- Lu/Ta co-substituted anatase TiO$_2$ with 1 Lu and 1 Ta on the Ti sublattice per 8 f.u., space group P-4, lowest-energy configuration sampled, fully relaxed at zero pressure, a ≤ b in the parent anatase frame, single domain, strain held fixed, 0 K: LDA (remark: the same calculation in r2SCAN+rVV10 missed its lab check; a very soft mode makes the permittivity uncertain along one axis; functionals disagree over twofold along one direction; functionals disagree on whether it's polar) lowest principal static dielectric constant 20.2, intermediate principal static relative permittivity 241, max. principal static k-value 241
- YScO$_3$ with the perovskite structure, space group Pnma, unstressed, pseudo-cubic axes ordered a ≤ b ≤ c, fixed-strain monodomain response at 0 K: r2SCAN+rVV10 with PBEsol's Born charges and ε∞ lowest principal static dielectric constant 21.0, intermediate principal static relative permittivity 24.2, max. principal static k-value 32.5
- La/Mo co-substituted anatase TiO$_2$ with 2 La and 1 Mo on the Ti sublattice per 8 f.u., minimum-energy configuration among those examined, no residual stress, sp. gr. P1, anatase parent-cell axes (a ≤ b), monodomain at constant strain and 0 K: r2SCAN+rVV10 with PBEsol's Born charges and ε∞ (remark: this method missed its lab check; the anatase cell is probably only metastable; the anatase cell is partly reconstructed) lowest principal static dielectric constant 16.3, intermediate principal static relative permittivity 28.6, max. principal static k-value 41.2
- V/N co-substituted anatase TiO$_2$ with 1 V on the Ti sublattice and 1 N on the O sublattice per 8 f.u., clamped single-domain crystal at 0 K, lowest-energy atomic arrangement found, optimized at zero stress, space group Cm, referred to ideal anatase axes a ≤ b: r2SCAN+rVV10 with PBEsol's Born charges and ε∞ (remark: this method missed its lab check) lowest principal static dielectric constant 27.3, intermediate principal static relative permittivity 52.3, max. principal static k-value 55.4